Crystal  Space group  System  experimental value  Theory  Result
Ca₂SiS₄  P2₁/m  -  -  r2SCAN  magnetic moment 0.00 μB per atom
ordered Ga₀.₅Al₀.₅S  C2/c  V_{Ga}× defect  -  r²SCAN+rVV10  M_tot(with vacancy) − M_tot(pristine) 0.00 Bohr magnetons
α-FePO₄  -  -  density = 3.02 g/cm³ (α, trigonal)  HSE06  calculated smallest direct gap 4.25 eV; volumetric mass density 2.86 g/cc; signed distance to the hull of all other phases (positive above) -53 meV/atom
TlHf₄Te₅  P6̄m2  -  -  r²SCAN+rVV10  cell volume per atom 25.4 A^3/atom
TlZr₃N₅  Cmcm  -  -  r2SCAN  volumetric mass density 7.72 g/cc; crystal binding energy relative to isolated atoms 5.90 eV/atom
Hf₃SnB₈O₂₀  P1  -  -  r2SCAN  bulk modulus B 233 GPa
Zr₅Cd₄  P4/mmm  -  -  PBEsol  bulk modulus B 99 GPa
RhPt₂  Immm  -  -  r²SCAN+rVV10  E_form -0.03 eV/atom
(0 1 0)-oriented CaCu₃Al₂ surface  Cmmm  -  -  the study of adsorption in HSE06+D4 (starting from r²SCAN's structures)  hydrogen adsorption energy E_ads at the HSE06-D4 level -0.79 eV; nitrogen adsorption energy E_ads at the HSE06-D4 level -0.82 eV; HSE06-D4 adsorption energy of H relative to that of N 0.03 eV
hexagonal MoP  -  -  -  r2SCAN  magnetic moment 0.00 μB per atom
Al₂TiO₅  P1̄  -  -  r2SCAN  cell volume per atom 9.3 A^3/atom
Cs₃RbPtTe  Pmn2₁  -  -  DD-r²SCANH with spin-orbit coupling  smallest vertical gap relative to the band gap E_g, both from DD-r2SCANH 0.03 eV